formula & space group & system & theory & remark & result \\
\hline
hydrogen interstitial defect in amorphous In-Ga-Zn oxide of metal composition In:Ga:Zn = 2:2:1 & - & model 3 (168 atoms/cell) & HISS + transition-state theory with r2SCAN prefactors & a learned potential made the glass; the activation energy is too high, to judge by measurements & log10 D (cm²/s) at 100 °C, q = +1 -18.8 \\
hexagonal AlV2C & P6_3/mmc & vacancy-mediated tungsten diffusion, Al-site substitutional–vacancy pair, vacancy also on the Al site & RPBE on r2SCAN geometries & not checked against measurements; activation energies built on it missed their lab check & in-plane migration barrier, (001) plane 1.33 eV; energy of the highest solute–vacancy exchange transition state above the lowest-energy solute–vacancy pair 1.33 eV \\
the aqueous cleavage of the Si-Si bond of SiF2-Si on an edge of a ten-atom cage cut from silicon and capped with H, as on a (100) face (a cluster model of silicon) by NH2O⁻ & - & 3 further explicit waters, etchant at 1 mol/L, associative path & ωB97M-V/C-PCM//B3LYP-D4 & this method missed its lab check & ΔG for forming the first intermediate, an adduct, from the separate reactants at 25 °C -55.6 kJ mol⁻¹; Gibbs energy of the Si–O bond-forming transition state (TS2) at 25 °C measured from the reactants at infinite separation -21.9 kJ mol⁻¹; ΔG(IM2) relative to isolated reactants (adduct, T = 25 °C) -29.3 kJ mol⁻¹; Gibbs free energy change for forming the third intermediate (adduct) from the isolated reactants at 25 °C -60.3 kJ mol⁻¹; Gibbs free energy of INT4 relative to the separated reactants (bond broken, new group on the centre) at 25 °C -68.6 kJ mol⁻¹; Gibbs energy change from the isolated reactants to the fifth transition state (H transfer) at 25 °C -58.0 kJ mol⁻¹ \\
sinoite (Si2N2O) & - & B_Si-P_Si complex, charge +1, spin 1/2, about C1 symmetry, nucleus: N with 3 Si at 1.70 to 1.75 Å, 2.74 Å from the atom with the most spin & HSE06 & not fully relaxed & isotropic hyperfine parameter A_iso of ¹⁴N 4.56 MHz; ¹⁴N anisotropic hyperfine constant b (A∥ = a + 2b) 2.42 MHz; ¹⁴N quadrupole coupling constant e²qQ/h -2.09 MHz; nuclear quadrupole coupling asymmetry η 0.14; net unpaired spin inside the atomic Voronoi polyhedron 0.042 electrons; PAW-sphere s spin population of the atom 0.002 electrons \\
amorphous mixed oxide of indium, gallium and zinc in the atomic proportions 1:2:1 & - & O atom (bonded to 1 Ga and 2 Zn; 2.96 Å from the defect) at interstitial H (charge +1; as a hydroxyl; nearest metals Ga at 2.4 Å, Ga at 2.5 Å, In at 2.6 Å, Ga at 2.7 Å and In at 3.0 Å) & LAK on r2SCAN geometries & such values missed their lab check; a learned potential made the glass & ¹⁷O quadrupole coupling C_Q (eQV_zz/h) 4.30 MHz \\
P-for-Si substitution at a Si dangling bond with three N back-bonds near the interface of Si3N4 on polar GaN surfaces & - & interface 2 between GaN (N face, (000-1)) and amorphous Si3N4, 5.1 Å into the Si3N4 & TASK & one site in one model; one charge is only metastable; the same calculation in HSE06 missed its lab check & E(-1/-2) − EV, with EV of GaN 3.23 eV \\
gas-phase ligand exchange SnCl2 + SiH3N(CH3)2 → Sn(N(CH3)2)Cl + SiH3Cl & - & - & CCSD(T)//ωB97X-D3(BJ) & not checked against measurements & ΔH_rxn at 298 K 21.8 kJ mol⁻¹ \\
P-for-Si substitution at a Si dangling bond with three N back-bonds near the interface of Si3N4 on polar Al0.25Ga0.75N surfaces & - & interface 2 between Al0.25Ga0.75N (N face, (000-1)) and amorphous Si3N4, 5.1 Å into the Si3N4 & HISS & one site in one model; not checked against measurements & passivation reaction energy (negative if exothermic) exchanging atoms with black P and Si (Fermi level at mid-gap of Al0.25Ga0.75N) -0.16 eV \\